DFT results

Q: What does G0W0 from r2SCAN give for NiHfF7 [P21] (start: r²SCAN)?
A: The r2SCAN+G0W0 band gap is 2.13 eV, the spin-conserving Eg^dir (G0W0/r²SCAN) is 2.17 eV, the CBM spin splitting (G0W0, r²SCAN starting point) is 4.96 eV and the valence band edge spin splitting (G0W0 on r2SCAN) is 0.57 eV.